DFT results

Task: estimate the r2SCAN meta-GGA result for the CaRh2GaGe(100) surface [I4mm, no. 107] (8.3 Å thick film).
Answer: electronic DOS in a window of about ±0.2 eV centered on the Fermi energy 0.549 states/eV per atom

Q: What does DFT-LDA give for a (10-10) surface slab of Sc2InN (roughly 14 angstroms thick, using the ordered phase's crystallographic axes)?
A: The electronic DOS in a window of about ±0.2 eV centered on the Fermi energy is 0.692 states/eV per atom.